Simulation summary

Task: estimate the r2SCAN+D3(BJ) result for the (10-10) Y2SiSe surface [R-3m] (3.5 Å thin film).
Answer: calculated band-gap energy 0.0 eV

Q: What does HSE give for the (010) Cd5HgO6 surface [C2/m] (5.0 Å thin film)?
A: The calculated band-gap energy is 0.0 eV.

Task: estimate the HSE result for CdZnSi2As4 [I-4].
Answer: calculated band-gap energy 1.7 eV

Task: estimate the HLE17 result for the (010) BaAgSbSe3 surface [P2_1/m] (10.6 Å thin film).
Answer: calculated band-gap energy 1.2 eV